First-principles data

Calculations on the reaction Ru(acac)2(CO)2(g) + 2 SiH4(g) → Ru(s) + 2 SiH3OC(CH3)(CHC(CH3)(O))(g) + CHCOH(g) + 1/2 O2(g) (acac: acetylacetonate) with ωB97M(2) with measured sublimation enthalpies (remark: the same calculation in ωB97M-V missed its lab check) yield a reaction enthalpy at 298 K of 4.13 eV.